With DFT (r2SCAN), we obtain for Cd1 In1 Sb1 Te1 (space group R3m) a heat of formation of -0.4 eV/atom.

With r2SCAN+rVV10, we obtain for Ca1 Cd1 Se2 (space group Pmn21) a heat of formation of -1.3 eV/atom.

Calculations on As2 Se1 Te2 (space group R-3m) with r2SCAN+D4 yield a heat of formation of 0.0 eV/atom.

Calculations on Bi1 In2 Te3 (space group Immm) with r2SCAN+rVV10 yield a heat of formation of -0.3 eV/atom.

Calculations on Pt1 Ti1 Zn2 (space group Fm-3m) with DFT (r2SCAN) yield a heat of formation of -0.5 eV/atom.

With DFT (r2SCAN), we obtain for In5P3Te3 (space group Pc) a heat of formation of -0.4 eV/atom.

With DFT (r2SCAN), we obtain for Ca1 O3 Sn2 (space group Pnma) a heat of formation of -2.0 eV/atom.

Calculations on InZr3N2 (space group P63/mmc) with DFT (r2SCAN) yield a heat of formation of -1.4 eV/atom.

With r2SCAN+rVV10, we obtain for zinc-blende magnesium sulfide a heat of formation of -1.6 eV/atom. As measured, MgS (Fm-3m) has a formation enthalpy of -347 kJ/mol (298 K).

With r2SCAN+rVV10, we obtain for BiSc3Te2 (space group Cmcm) a heat of formation of -1.2 eV/atom.

With DFT (r2SCAN), we obtain for Al2 S5 Zn2 (space group P21) a heat of formation of -1.1 eV/atom.

Calculations on Li1 Te6 Zr3 (space group P-31m) with r2SCAN+rVV10 yield a heat of formation of -1.1 eV/atom.

Calculations on Fe2MnGe (space group Fm-3m) with DFT (r2SCAN) yield a heat of formation of 0.0 eV/atom.

Calculations on Mg2 Sc1 Zn1 (space group I4/mmm) with DFT (r2SCAN) yield a heat of formation of -0.2 eV/atom.

Calculations on Lu2Sn2O7 (lutetium stannate) (space group Fd-3m) with hybrid DFT (HSE06) yield a heat of formation of -2.6 eV/atom.

With DFT (r2SCAN), we obtain for PbLa3O2 (space group I4/mmm) a heat of formation of -2.4 eV/atom.